Calculated properties

r²SCAN predicts that the Ca-Ag-In compound Ca6AgIn (I4/mmm) has a main component Vzz of the EFG tensor at Ag of 0.60 ×10²¹ V/m², a silver electric field gradient (EFG) asymmetry parameter of 0.00, a main component Vzz of the EFG tensor at In of 0.54 ×10²¹ V/m², an indium electric field gradient (EFG) asymmetry parameter of 0.00, an In NQCC (absolute value) of 10.0 MHz and a maximum indium nuclear quadrupole resonance (NQR) frequency of 1.67 MHz.
r²SCAN predicts that the Y-Ag-Zn compound YAg8Zn4 (I4/mmm) has an imaginary part of the dielectric constant due to interband transitions at 3 eV of 5.4 and an imaginary part of the dielectric constant due to interband transitions at 5 eV of 5.2.
r²SCAN+rVV10 predicts that BaAl2Se4 (barium aluminum selenide) (I422) has an Al NQCC (absolute value) of 2.15 MHz, a maximum aluminum nuclear quadrupole resonance (NQR) frequency of 0.610 MHz, a main component Vzz of the EFG tensor at Se of -13.3 ×10²¹ V/m² and a selenium electric field gradient (EFG) asymmetry parameter of 0.39.
r²SCAN predicts that CaBeB14 (calcium beryllium boride) (Imma) has a hole eff. mass (a direction) of 0.40 m0, a b-axis hole mass mh,b of 0.53 m0 and a c-axis hole mass mh,c of 1.0 m0.
r²SCAN+U+rVV10 predicts that CsRb2MnBr5 (I4/mcm) has an ab-plane effective electron mass of 3.9 m0 and an electron effective mass along c of 3.7 m0.
r²SCAN gives the Y-Sc-Mg compound YSc2Mg3 (P4/mmm) an electronic density of states at the Fermi level N(EF) of 1.01 per eV per atom.
r²SCAN+U gives Li6Co2OF11 (P1) a site-projected magnetic moment of O of -0.23 Bohr magnetons.
r²SCAN+rVV10 gives CsLaCdBr6 (cesium lanthanum cadmium bromide) (P-31c) an electron DOS effective mass of 1.2 m0, an effective density of states for electrons at T = 300 K of 3.3e+19 cm^-3, an E_CB2 − E_CB1 of 0.00 eV, a hole eff. mass of 10 m0, a DOS effective mass m*_DOS (holes) of 10 m0 and a valence-band effective DOS at 300 K of 8.1e+20 cm^-3.